Simulation summary

MgSn₂Pb₂Se₃Te₂ [Cm, monoclinic]; SevenNet-0 (machine-learned potential); mean atomic volume: 29.6 A^3/atom
BAl₂As₂Sb [Imm2, orthorhombic]; PBEsol; mean atomic volume: 21.2 A^3/atom